Simulation summary

We ran PET-OMAD-S (machine-learned potential) on InGa2AlAs4 (space group I-42m) and found that its heat of formation is -0.30 eV/atom. We ran TM on Sn3ZrO8 (space group #47) and found that its calculated band gap Eg is 1.87 eV. When SnHfS3Se (space group #8) (same cell size and shape as HfPtS3Se) is calculated with r2SCAN+D3(BJ), the average nearest-neighbor distance ⟨dNN⟩ is 2.555 Å and the mean bond length between the Sn site and its 6 nearest neighbours is 2.596 Å. We ran LDA on W2Si3C5 (space group #156) and found that its density of electronic states g(E) within roughly 0.2 eV on either side of the Fermi level is 0.359 states/eV per atom.